HSE06 gives a neutral bromine vacancy (V_Br) in a sheet of H3OBr (35-atom simulation cell) a theoretical largest spacing between adjacent energy levels near the Fermi level of 3.764 eV, a theoretical HOMO-LUMO gap of 1.578 eV, a net magnetic moment of the simulation cell (spin only) of 1 μ_B and a largest single-site spin moment (m_max) of 0.028 μ_B.

HSE06 predicts that a neutral barium-on-indium antisite (Ba_In) in BaIn2S2Se2 (No. 66) (28-atom simulation cell) has a theoretical largest spacing between adjacent energy levels near the Fermi level of 2.369 eV, a theoretical HOMO-LUMO gap of 0.000 eV, a net magnetic moment of the simulation cell (spin only) of 1 μ_B and a largest single-site spin moment (m_max) of 0.233 μ_B.

r2SCAN predicts that a neutral sulfur vacancy (V_S) in RbNaZnS2 (No. 15) (30-atom simulation cell) has a theoretical largest spacing between adjacent energy levels near the Fermi level of 2.103 eV and a theoretical HOMO-LUMO gap of 2.103 eV.

PBEsol gives a cadmium-for-copper substitution (Cd_Cu) in CuAlSe2 (No. 84) (1 out of 8) a theoretical largest spacing between adjacent energy levels near the Fermi level of 1.192 eV and a theoretical HOMO-LUMO gap of 0.000 eV. In experiments on undoped CuAlSe2 (I-42d), the band gap is 2.6 eV.